* chromium(II) fluoride (CrF₂) (space group Immm, #71), start: HSE06: spin-polarised G0W0 from HSE06 margin from the conduction edge up to the lowest empty d level by G0W0 from HSE06 0.89 eV
* nickel(II) oxide (NiO) (space group Fm-3m, #225), start: HSE06: spin-polarised G0W0 from HSE06 margin from the conduction edge up to the lowest empty d level by G0W0 from HSE06 0.52 eV
* Mn₃HF₅ (space group Pmn2₁, #31), start: HSE06: spin-polarised G0W0 from HSE06 margin from the conduction edge up to the lowest empty d level by G0W0 from HSE06 0.06 eV
* CrSbO4 (space group Cmmm), start: HSE06: spin-polarised G0W0 from HSE06 margin from the conduction edge up to the lowest empty d level by G0W0 from HSE06 0.08 eV
* fluorite-type manganese(II) fluoride, start: HSE06: spin-polarised G0W0 from HSE06 margin from the conduction edge up to the lowest empty d level by G0W0 from HSE06 2.72 eV
* SrCrF₄ (strontium chromium fluoride) (space group I4/mcm, #140): spin-polarised G0W0 from HSE06 margin from the conduction edge up to the lowest empty d level by G0W0 from HSE06 1.29 eV
* rutile-type iron(II) fluoride: spin-polarised G0W0 from HSE06 margin from the conduction edge up to the lowest empty d level by G0W0 from HSE06 1.73 eV
* MnGeO4 (space group I41md), start: HSE06: spin-polarised G0W0 from HSE06 margin from the conduction edge up to the lowest empty d level by G0W0 from HSE06 0.00 eV
* cobalt monochloride (CoCl) (space group Fm-3m, #225), start: HSE06: spin-polarised G0W0 from HSE06 margin from the conduction edge up to the lowest empty d level by G0W0 from HSE06 1.56 eV
* delafossite silver chromite, start: HSE06: spin-polarised G0W0 from HSE06 margin from the conduction edge up to the lowest empty d level by G0W0 from HSE06 0.20 eV
* NaFe₂F₆ (sodium iron fluoride) (space group P1, #1), start: HSE06: spin-polarised G0W0 from HSE06 margin from the conduction edge up to the lowest empty d level by G0W0 from HSE06 0.00 eV
* chromium sulfide chloride (CrSCl) (space group Pmmn, #59): spin-polarised G0W0 from HSE06 margin from the conduction edge up to the lowest empty d level by G0W0 from HSE06 0.00 eV
* CdMn₂O₃ (cadmium manganese oxide) (space group Imm2, #44), start: HSE06: spin-polarised G0W0 from HSE06 margin from the conduction edge up to the lowest empty d level by G0W0 from HSE06 4.53 eV
* AgCrF₆ (silver chromium fluoride) (space group P-1, #2): spin-polarised G0W0 from HSE06 margin from the conduction edge up to the lowest empty d level by G0W0 from HSE06 0.00 eV
* AgNiF₃ (silver nickel fluoride) (space group C2/m, #12), start: HSE06: spin-polarised G0W0 from HSE06 margin from the conduction edge up to the lowest empty d level by G0W0 from HSE06 1.87 eV
* InCrO₃ (indium chromium oxide) (space group R3c, #161), start: HSE06: spin-polarised G0W0 from HSE06 margin from the conduction edge up to the lowest empty d level by G0W0 from HSE06 0.94 eV